With optB88-vdW on rev-vdW-DF2 geometries, we obtain for an ordered monolayer of the phosphonic acid C4H11O3P (R-PO(OH)2 → RPO3* + H2, R = butyl) on pristine Ru(0001) (packing density 3.97 molecules/nm², 1 per supercell) (remark: not checked against measurements) a ΔE_rxn per molecule (vs uncoated surface + gas, negative if favourable) of -2.42 eV. Calculations on substitutional silver on the gallium site in monoclinic gallia (energetically preferred configuration in each charge state) with HSE06 (remark: not checked against measurements) yield a (0/+1) level relative to the valence band maximum of 1.04 eV, a pressure derivative of the (+1/0) level position above the valence-band maximum of 15 meV/GPa and a pressure dependence of the (+1/0) level depth below E_C, d(E_C − E_T)/dP of 31 meV/GPa. Calculations on the reaction HF(g) → F(surface) + 1/2 H2(g) on F-adsorbed diamond(100) (θ = 11.9 F/nm², clean starting surface: 2×1, symmetric dimers) (surface area of 1.01 nm² per cell) with RPBE//r2SCAN+rVV10 (remark: r2SCAN+rVV10 missed its lab check on metals; r2SCAN+rVV10's magnetism here may be an artefact) yield a coverage-averaged reaction energy, 0 → this coverage of -0.63 eV. Calculations on a Zn atom (bonded to 4 O; 3.62 Å from the defect) at an O vacancy holding one H (charge +1; as H on metal; the missing O was bonded to 1 In, 1 Ga and 2 Zn; nearest metals Ga at 1.8 Å, Zn at 1.9 Å, In at 2.4 Å, Zn at 2.6 Å and Ga at 3.6 Å) in amorphous multicomponent oxide with In, Ga and Zn cations in a mole ratio of 1:3:2 with LAK on r2SCAN geometries (remark: such values missed their lab check; a learned potential made the glass) yield a ⁶⁷Zn NMR quadrupolar coupling parameter C_Q of 18.0 MHz.